First-principles data

* Ti₄Fe₄Co₃IrIn₄ (P4̄3m, #215): SevenNet-0 (machine-learned potential) maximum phonon frequency at Γ (simulation cell) 232.5 cm-1, formation energy referenced to the F4̄3m phases of TiFeIrIn and TiFeCoIn 5.566 meV per atom
* Sn₂InSbSe₅ (Cmc2₁, #36): rVV10 CBM effective mass 0.26 m_0